HfZrMoZn (110) in No. 99, 7.1 Å slab / HSE12+SOC (remark: doubtful) / near-Fermi-level density of states (DOS, window half-width ≈ 0.2 eV) 0.685 states/eV per atom
Hf2Ni3CuAl2 in No. 156, V_Al^0 defect (next to 6 Ni), calculated in a cell of 32 atoms / r2SCAN meta-GGA / near-Fermi-level density of states (DOS, window half-width ≈ 0.4 eV) 0.517 states/eV per atom
YAl3O6, thin film exposing the (100) face, thickness: approx. 10 Å, indexing: ordered cell / HSE06 hybrid DFT / electron affinity 2.0 eV
La8Rh5Co in No. 82, Pd_Rh defect (site 1 of 2), site fraction 1/10 / DFT (PBEsol) / near-Fermi-level density of states (DOS, window half-width ≈ 0.4 eV) 0.597 states/eV per atom
In2AlN3 in No. 156, V_In^0 defect (site 3 of 4), 36-atom supercell, referenced to the pure elements / SevenNet-l3i5 (machine-learned potential) / defect formation energy 6.2 eV
Rb2PdP2 (100) in No. 63, 13.0 Å slab / MACE-MPA-0 (machine-learned potential) / surface energy σ 0.3 J/m²
RhNi3 (111) in No. 221, 4.1 Å slab / HSEsol / net magnetic moment μ 1.0 μ_B/atom
Mg4In3Ga in P4/mmm, (110) surface, 11.3 Å film / HSE06 hybrid DFT (remark: doubtful) / near-Fermi-level density of states (DOS, window half-width ≈ 0.2 eV) 0.448 states/eV per atom
Bi5Sb7, thin film exposing the (010) face, film thickness ca. 13 Å, Miller–Bravais indices {11-20} in the hexagonal parent, Sn substitution at the outermost Sb positions / DFT (PBEsol) / E_vac − E_F 4.1 eV
tetragonal YC2 in I4/mmm, La substituting for Y, 1 in 8 / r2SCAN meta-GGA / substitution energy E_sub 0.4 eV
Y4Al2O in No. 139 / MACE-MPA-0 (machine-learned potential) / single-crystal elastic constant C44 15.70 GPa / Poisson's ratio (Hill) 0.300 / aggregate compressional wave velocity V_P 4.944 km/s / speed of sound (shear waves, polycrystal) 2.644 km/s / Debye temperature Θ_D from the average sound velocity 303.9 K
TaMoCo5Pt in No. 38 / BEEF-vdW / near-Fermi-level density of states (DOS, window half-width ≈ 0.4 eV) 0.874 states/eV per atom / spin polarization near the Fermi level -12.30 % / largest local magnetic moment (spin contribution) 0.611 Bohr magnetons
CrSCl in No. 156, atomically thin sheet, number of layers: 3 / r²SCAN+rVV10 / largest local magnetic moment (spin contribution) 2.919 Bohr magnetons / orbital moment of the most magnetic element -0.013 Bohr magnetons
Zr3Ti3CoSe2 in No. 189 / HSE06 hybrid DFT / calculated E_gap 0.0 eV
PtPdSi4 (11-20) in No. 166, 4.1 Å slab / MS-B86bl / calculated E_gap 0.0 eV
alpha-SnS, As_S defect, site fraction 1/16 / DFT (PBEsol) (remark: doubtful: it relaxed to a cell whose proportions differ from the given one's by over 8%) / substitution energy E_sub 1.5 eV
Mn5Si3-type Zr5Si3, Co_Si defect, site fraction 1/12 / DFT-LDA (remark: doubtful: it includes the strain energy of another functional's geometry) / substitution energy E_sub 2.6 eV
B1 PbSe, Pt_Pb defect, 3.7% Pt substitution / r²SCAN+rVV10 / calculated largest gap near E_F 0.463 eV / calculated energy gap between occupied and unoccupied states 0.463 eV; vs observed: undoped PbSe (NaCl type, Fm-3m): band gap 0.26 eV (at L)
LiZrRhSn in No. 216 / HSE06 hybrid DFT / calculated largest gap near E_F 1.784 eV / calculated energy gap between occupied and unoccupied states 1.784 eV
B5P3AsSb in No. 160, Si_P defect (site 3 of 3), site fraction 1/12 / r2SCAN meta-GGA / lattice parameter along the a axis 3.344 angstrom / c-axis length 41.33 angstrom / average bond length at the dopant site (4 nearest neighbors) 2.042 angstrom / volume change per atom 0.212 %
Y3Sc2 in R-3m, (11-20) surface, 5.1 Å film / WC / E_vac − E_F 2.3 eV
Sc2Sn3Bi in No. 141, Sb_Sn defect (next to 2 Bi, 6 Sc and 4 Sn), site fraction 1/12 / r²SCAN+rVV10+SOC (remark: doubtful: it includes the strain energy of another functional's geometry) / substitution energy E_sub -0.2 eV
WCo2Ni in P4/mmm, Ag substituting for Ni, 1 in 8 / r²SCAN+SOC (remark: doubtful: the average over energy may be far from the value at the Fermi level itself, and can even change the other way) / near-Fermi-level density of states (DOS, window half-width ≈ 0.4 eV) 0.861 states/eV per atom
Y3CuAl5 (10-10) in No. 189, 6.0 Å slab / vdW-DF3-opt1 / near-Fermi-level density of states (DOS, window half-width ≈ 0.2 eV) 0.848 states/eV per atom
AgCu4Al3 in No. 51, Ag_Al^0 defect (site 1 of 3), calculated in a cell of 32 atoms / r2SCAN meta-GGA / average nearest-neighbor outward relaxation at the defect site 0.039 angstrom / max. displacement of host atoms 0.088 angstrom
TiSnSe4 in No. 13, atomically thin sheet, 1 monolayer / rVV10 / cleaving energy 0.4 J/m²
V9S8 in No. 1, Vac_V^0 defect (site 9 of 9), calculated in a cell of 34 atoms / r2SCAN meta-GGA / average nearest-neighbor outward relaxation at the defect site -0.028 angstrom / max. displacement of host atoms 0.081 angstrom
MnFeB8 in No. 10 / HSE06 hybrid DFT / E_f 0.0 eV/atom
RuCoCu2 in P4/mmm, (110) surface, 8.8 Å film / HSE06 hybrid DFT / calculated E_gap 0.0 eV
Hf2ZrSnS8 in No. 6, atomically thin sheet, 1 monolayer / TM / E_vac − E_VBM 6.6 eV
FeNiTe in No. 164, atomically thin sheet, 1 monolayer / rVV10 / cleaving energy 0.5 J/m²
Ti3Nb2Ru5 (110) in No. 123, 8.7 Å slab / r2SCAN meta-GGA / E_vac − E_F 4.5 eV